Computed values

- Nb3Sb2Te5 (I-43m, cubic): DFT (r2SCAN) atomic volume 24.2 Å^3/atom
- elpasolite Rb2NaAlF6 (Fm-3m): DFT (r2SCAN) theoretical minimum vertical gap between the valence and conduction bands 8.15 eV
- thallium monoiodide (I4/m, tetragonal): DFT (r2SCAN) formation energy -0.67 eV atom⁻¹; vs observed: TlI (Cmcm): formation enthalpy -123.8 kJ/mol, or -0.6416 eV/atom (298 K)
- CuBeInS3 (P61, hexagonal): DFT (r2SCAN) atomic volume 18.6 Å^3/atom
- CsRb2Au3As2 (R-3m): r²SCAN+rVV10 magnetization M 0.00 μB/atom
- K2CaBeF6 (Fm-3m, cubic): DFT (r2SCAN) formation energy -3.45 eV atom⁻¹
- PbAuSiTe3 (C2/m, monoclinic): rev-vdW-DF2 atomic volume 32.8 Å^3/atom
- AgMg2AlS4 (Pmn21, orthorhombic): r²SCAN+rVV10 formation energy -1.28 eV atom⁻¹